DFT (LDA) gives NbWMo2S8 (Pmm2) a N(E) within ~0.4 eV of E_F of 0.298 states/eV per atom.
AM05 predicts that Hg1 S2 Zn1 (P3m1, No. 156) has a calculated E_g^dir of 0.358 eV.
DFT-PBE gives zinc-blende AlSb a calculated E_g^dir of 1.430 eV. Experimentally, it has a smallest direct gap of 2.3 eV (zincblende, 0 K, at zone centre).
AM05 gives Si4 Ti1 Zr1 (F222, No. 22) (+1.12% shear strain between [010] and [100]) a N(E) within ~0.2 eV of E_F of 0.354 states/eV per atom, a strain energy E_s of 0.651 meV per atom and a shear stress σ_s of 1.227 GPa.